- HfPbS3 (Cmcm, no. 63), wavelength: 589: HSE06 with independent particles, at 589 nm real part of the refractive index at 589 nm from HSE06 bands (provided the direct gap exceeds the photon energy) 3.24, refractive-index anisotropy Δn at 589 nm from the HSE06 electronic structure (when below the direct energy gap) 0.150
- Nb6MgO16 (P1, no. 1), wavelength: 589: HSE06 with independent particles, at 589 nm real part of the refractive index at 589 nm from HSE06 bands (provided the direct gap exceeds the photon energy) 2.27, refractive-index anisotropy Δn at 589 nm from the HSE06 electronic structure (when below the direct energy gap) 0.195
- LaMgZnNbN4 (P31), wavelength: 589: HSE06 with independent particles, at 589 nm real part of the refractive index at 589 nm from HSE06 bands (provided the direct gap exceeds the photon energy) 2.55, refractive-index anisotropy Δn at 589 nm from the HSE06 electronic structure (when below the direct energy gap) 0.002